DFT results

clean Cu2O(111) surface, surface Cu atom (bonded to 2 O; 0.9 Å below the adsorbate-free surface's top heavy atom; one of 2 alike) beside reacted trisilylamine (split into H8NSi3 (on Cu and O) and H (on Cu)), adsorbed at an areal density of 0.81/nm² by r2SCAN ΔSCF on r2SCAN+rVV10 geometries (remark: its lab check passed, but had no case like this; another termination may be more stable; the surface is metastable, as it has a lower form; other products may be lower; less sure for a transition metal in a compound) -> Cu 2p3/2 chemical shift referenced to the substrate's own Cu 2p3/2 line 0.22 eV, Cu 2p3/2 initial-state shift vs. the substrate line -0.26 eV, Cu 2p3/2 final-state shift vs. the substrate line 0.48 eV